r2SCAN + SOC predicts that Mg2Co3Ni in R-3m has a MAE/V of 1.89 MJ/m³, a magnetic anisotropy energy (MAE) of 0.23 meV per magnetic atom, an anisotropy field B$_{a}$ of 6.2 T, a magnetic hardness parameter κ of 2.00 and a theoretical maximum energy product of 118 kJ/m³.

r2SCAN + SOC gives ScCo$_{2}$Zn$_{4}$ in I4/mmm a MAE/V of 0.29 MJ/m³ and a magnetic anisotropy energy (MAE) of 0.087 meV per magnetic atom.